compound; symmetry; system; functional; result
Hg₂MoO₄ (mercury molybdenum oxide); Pc; -; r²SCAN; theoretical Kane energy EP of the lowest direct interband transition 0.10 eV
GaSe (gallium selenide); P-6m2; -; r²SCAN; theoretical Kane energy EP of the lowest direct interband transition 3.12 eV
BaInP (barium indium phosphide); Pnma; -; r²SCAN; theoretical Kane energy EP of the lowest direct interband transition 0.00 eV
GeAs₂S; Pmn2₁; -; r2SCAN+rVV10; theoretical Kane energy EP of the lowest direct interband transition 0.33 eV
Sr₂CuTaO₆ (strontium copper tantalum oxide); C2/m; -; r2SCAN+U; "theoretical Kane energy EP of the lowest direct interband transition 0.00 eV; theoretical absorption onset relative to the band gap 0.13 eV; birefringence Δn at 589 nm 0.345; index of refraction at 589 nm 1.72"
Zn₇Al₂(Br₂)₂(OH)₁₄Cl₂F₄; P-1; -; r2SCAN+rVV10; theoretical Kane energy EP of the lowest direct interband transition 0.03 eV
LiLuMg₁₈Se₁₆S₄; P3m1; gap: G0W0, wavelength: 589, thickness: 500; r²SCAN; theoretical Kane energy EP of the lowest direct interband transition 0.02 eV
CuNb₂HS₄; Pmma; -; r²SCAN; theoretical Kane energy EP of the lowest direct interband transition 0.04 eV
CsAu intermetallic; Fm-3m; -; r²SCAN; theoretical Kane energy EP of the lowest direct interband transition 2.78 eV
Cs₃Nb₃MoTe₈ (cesium niobium molybdenum telluride); P6₃/mmc; -; r2SCAN+rVV10; theoretical Kane energy EP of the lowest direct interband transition 0.00 eV
W5Te2Se2S6; P-6; -; r²SCAN; theoretical Kane energy EP of the lowest direct interband transition 0.00 eV
SrTa2Si4O14; Cm; gap: HSE06, wavelength: 589, thickness: 500; r²SCAN; theoretical Kane energy EP of the lowest direct interband transition 0.00 eV